| Crystal | Space group | Case | Functional | Remark | Result |
|---|---|---|---|---|---|
| hydroxylated (101) face of α-cristobalite SiO2 with 4.9 OH nm⁻² present as single silanols | - | band of the bend of OH bonded to Si (mixed with the Si-O stretch of OH bonded to Si; 3 modes per cell) at the reacting site after the step O-H* + HfCl4 → O-HfCl3* + HCl, 1.6 nm² cell | PBEsol | not checked against measurements; the product may have lower forms; less sure, as it couples to atoms that were held; rough, from few k-points | infrared intensity (per cell, summed over both in-plane directions) 470 km/mol |
| bromine–bismuth neutral-atom pair in isolation | - | lowest electronic state found, relative to the separate atoms | scalar-relativistic MP2 | not checked against measurements; lacks spin-orbit coupling, which matters here | interaction energy (1.1 Å apart) 171.5 eV; interaction energy (1.2 Å apart) 113.6 eV; interaction energy (1.3 Å apart) 76.14 eV; interaction energy (1.4 Å apart) 51.10 eV; interaction energy (1.5 Å apart) 33.98 eV; interaction energy (1.6 Å apart) 22.15 eV |
| Mo(110) with one threefold-site O atom per two top-layer Mo atoms (2×1 periodicity) | - | surface Mo atom (bonded to O and 10 Mo, and to N of the adsorbate; 1.1 Å below the adsorbate-free surface's top heavy atom) beside intact adsorbed pyridine, coverage 0.89 per nm² | r2SCAN on r2SCAN+rVV10 geometries | - | Bader charge of Mo (ground state) 0.46 e; Bader charge of Mo (with the core hole, counting its charge) 0.02 e |
| indium(III) arsenide | F-43m | 60° perfect dislocation, Burgers vector 1/2⟨110⟩, line along ⟨110⟩, glide plane (111), core structure: glide set, with a 5/7 ring and a single period, dipole array with cores 21 Å apart | r2SCAN | the same calculation in HSE06 missed its lab check; the cell has little or no gap, so it may not be converged | highest filled level above the bulk valence band (over both cores, with a bulk gap of 0.08 eV) 0.16 eV; lowest empty level above the bulk valence band (over both cores, with a bulk gap of 0.08 eV) 0.21 eV |
| amorphous In-Ga-Zn-O (In:Ga:Zn = 3:1:2) | - | O atom (bonded to 2 In and 1 Ga at 1.80 to 2.24 Å), defect-free, quenched sample 3 | HSE06 on r2SCAN geometries | such values missed their lab check; a learned potential made the glass | quadrupole coupling C_Q of ¹⁷O 5.25 MHz |
| surface step CH3C(O)NCH2* + O* → CH3C(O)NCH* + OH* on the (0001) face of ruthenium | - | - | rev-vdW-DF2 | this method missed its lab check | activation barrier from the separately adsorbed reactants 1.63 eV |
| reaction AlCpCl2* → AlCl2* + (Cp)* on Al-terminated Al3Ti(110) | - | - | rev-vdW-DF2 | this method missed its lab check; the saddle has no imaginary mode on a rigid slab | activation barrier from the adsorbed reactant 0.54 eV; energy of the transition state relative to the gas-phase reactant -1.64 eV |
| P42/nmc tetragonal ZrO2, Ba on 6.25% of cation sites, compensating O vacancies on 3.12% of O sites | - | clamped to the polar phase's (111) plane at +2% biaxial strain, in its own lowest orientation, one quasi-random Zr30Ba2O62 cell | r2SCAN | the same calculation in r2SCAN+rVV10 missed its lab check; the tetragonal cell is distorted, and is tetragonal only on average | mean static permittivity (at fixed strain) 50.2; static permittivity normal to the film (at fixed strain, with its fourfold axis at about 55° to the film's normal) 32.1; lowest principal static permittivity (at fixed strain) 25.0; middle principal static permittivity (at fixed strain) 42.9; highest principal static permittivity (at fixed strain) 82.7 |
| the gas-phase reaction InBr3 → InBr2 + Br | - | - | CCSD(T)//PBE0-D3(BJ) | not checked against measurements | bond dissociation enthalpy at 298 K 306.2 kJ/mol |
| the gas-phase dissociative ionization e⁻ + SiMe(OH) → Si(OH)⁺ + CH3 + 2 e⁻ | - | - | B2GP-PLYP-D3(BJ)//ωB97X-D3(BJ) | not checked against measurements | thermochemical threshold energy at 0 K 9.66 eV |
| HfO2 in the polar orthorhombic (Pca2₁) phase with anion-site N (6.25%) and compensating vacancies on 3.12% of the O sites | - | stress-free, Hf32O58N4 cell, uniform polarization reversal with the polar and spacer layers swapping roles | r2SCAN+rVV10 | - | volume per cation site (at the transition state) 33.27 Å³; theoretical band gap (at the transition state) 3.7 eV |
| B-doped zinc-blende GaN (16.7% of cations replaced) | - | stress-free, one quasi-random Ga40B8N48 cell | r2SCAN+rVV10 | not checked against measurements | lattice constant a 4.344 Å |
| amorphous HfO2 film surface with an areal OH density of 6.7/nm² | - | H2O adsorbed on a full inhibitor layer of hexanethiol (bound by HexSH + OH* → C6H13S* + H2O; 4.2 per nm²), 1.19 nm² cell, gas at 10 Pa | transition-state theory on ωB97M-V//r2SCAN+rVV10 | r2SCAN+rVV10 missed its lab check on layers' densities and losses; one patch of a glass that a learned potential made | log10 of the equilibrium fractional coverage by the intact molecule, ignoring reactions (250 °C) -5.0 |
| adsorbed tungsten cluster of 6 atoms on clean α-MoO3(010) | - | lowest form found, unreacted with the surface | r2SCAN+rVV10 | this method missed its lab check; an atom lies within the surface; a larger cell may hold a lower, longer shape; rests on an intact structure that is metastable against reacting with the surface | energy to split into adsorbed clusters of 4 and 2 atoms -1.87 eV |
| bare RuAl(110) | - | surface Ru atom (bonded to 6 Al and 4 Ru, and to C of the adsorbate; 0.1 Å above the adsorbate-free surface's top heavy atom; Ru-Al 2.53 to 2.67 Å, Ru-Ru 2.93 to 3.08 Å, Ru-adsorbate C 1.87 Å) beside reacted W(CO)6 (split into C4O4W (on Al and Ru) and 2 × CO (on Ru)), coverage 1.00 per nm² | r2SCAN ΔSCF on r2SCAN+rVV10 geometries | its lab check passed, but had no case like this; its calibration, in a metal, may not carry over; other products may be lower | core-level Ru 3d5/2 binding energy (from the Fermi level, calibrated to one measured line) 279.25 eV |
| orthorhombic Hf0.5Zr0.5O2 between TiN(111) electrodes with 5.6 more O per nm² | - | Ti atom (bonded to 3 N at 1.99 to 2.09 Å, 2 O at 2.15 Å and 1 F at 2.42 Å; bonded to the added F; in the electrode's outer plane that the polarization points away from) at F on O's site (1.3 Å outside the electrode's outer plane that the polarization points away from) in a stack | r2SCAN ΔSCF | atoms' shifts narrowly missed their lab check; one small model of the interface; the oxide has a head-to-head domain wall | core-level Ti 2p3/2 binding energy (from the Fermi level, calibrated to one measured line) 454.85 eV; core-level Ti 2p binding-energy shift (relative to the mean line inside the electrode without the defect) -0.30 eV |
| splitting of chemisorbed AlHCl into adsorbed AlH and a chlorine adatom on Al-terminated Al3Ta(110) | - | - | r2SCAN+rVV10//rev-vdW-DF2 | the same calculation in rev-vdW-DF2 missed its lab check; no saddle was found on the path; the top lies below the separated reactants or products | energy of the proposed path's top above the adsorbed reactant 0.53 eV |
| gas-phase reaction HfI4 + Si(OH)3(Si(OH)3) → Hf(Si(OH)3)I3 + SiI(OH)3 | - | second reactant: a molecular model of an oxygen vacancy, which is an Si-Si bond; surface modeled: silica | transition-state theory with Eckart tunneling on ωB97M-V//ωB97X-D3(BJ) | not checked against measurements; the pair has a much lower bound form, so the molecule may stay on the site instead; another of the model's groups binds in the highest saddle, which may lie too low | log10 of the rate constant in cm³ molecule⁻¹ s⁻¹ (100 °C, high-pressure limit) -23.2; log10 of the rate constant in cm³ molecule⁻¹ s⁻¹ (200 °C, high-pressure limit) -21.8; log10 of the rate constant in cm³ molecule⁻¹ s⁻¹ (300 °C, high-pressure limit) -20.8; log10 of the rate constant in cm³ molecule⁻¹ s⁻¹ (400 °C, high-pressure limit) -20.1 |
| Si–Ge bond cleavage in SiH(GeH3)F-GeH3 (a cluster model of SiGe) by F⁻ in aqueous solution | - | 3 further explicit waters, etchant at 1 mol/L, associative path | ωB97M-V/C-PCM//B3LYP-D4 | this method missed its lab check | Gibbs energy of the product complex relative to the separated reactants (25 °C) -89.4 kJ/mol |
| amorphous In-Ga-Zn-O (In:Ga:Zn = 2:2:1) | - | Ga atom (neighbours O at 1.88, 1.91, 1.97 and 2.00 Å; H at 1.75 Å; nearest metal Zn at 2.71 Å; 1.75 Å from the defect) at interstitial H (charge -1; as H on metal; nearest metals Ga at 1.8 Å, Zn at 1.9 Å, In at 2.0 Å, Ga at 3.3 Å and Zn at 3.7 Å) | LAK ΔSCF on r2SCAN geometries | not checked against measurements; a learned potential made the glass; usually not the lowest form at this charge; without the cell's charged background, about 0.2 eV higher per unit of positive charge | core-level Ga 2p binding-energy shift (relative to its element's mean in the defect-free film) 0.29 eV |
| (01-12) surface of α-AlF3 at its pentacoordinate site | - | reaction Al* + 3 F* + Ga(NMe2)3(g) → Al vacancy + AlF2(NMe2)(g) + GaF(NMe2)2(g) at a top Al atom (originally bonded to 5 F), 1.92 nm² cell | RPBE//r2SCAN+rVV10 | r2SCAN+rVV10 missed its lab check on which materials etch | overall reaction energy per atom removed 3.25 eV |
| silicon | - | N–Au defect pair (N_Si–Au_Si), charge -1, Cs symmetry | RPBE at r2SCAN's lattice | - | mean distance from N to 3 Si neighbours (for the defect's N, 64-site cell, one k-point) 1.862 Å |
| GaN (P63mc) with O on 2.78% of the N sites (1.2×10²¹ cm⁻³) | - | periodic array of neutral dopants, at the undoped r2SCAN lattice, no spin-orbit coupling | LAK on r2SCAN geometries | the same calculation in HSE06 missed its lab check | optical effective mass along c (undoped host with as many electrons in rigid bands) 0.427 m_e; optical effective mass perpendicular to c (undoped host with as many electrons in rigid bands) 0.478 m_e |
| fluorinated α-Al2O3(1-102), with 8.2 terminal F and 8.2 bridging F per nm² | - | band of the Al-F stretch of F bonded to Al (mixed with the motion of the slab's own bonds; the higher in wavenumber of 2 such; one mode per cell), 1.2 nm² cell | rev-vdW-DF2 | - | mean length of the stretching bonds 1.639 Å |